r2SCAN+rVV10 predicts that the reaction O-Ta(NtBu)(NEtMe)2* + H2O → O-Ta(NtBu)(NEtMe)(OH)* + HNEtMe (co-reactant's ligand exchange; following O-H* + Ta(NtBu)(NEtMe)3 → O-Ta(NtBu)(NEtMe)2* + HNEtMe; the grafted Ta is bonded to one O of the surface) on α-cristobalite SiO2(101) with 4.9 single silanols per nm² (1.63 nm² cell) (remark: the reference surface relaxed to a lower form) has a Ta–O interatomic distance for the new bond in the product structure of 1.95 angstrom and a H–O interatomic distance for the new bond in the product structure of 0.98 angstrom.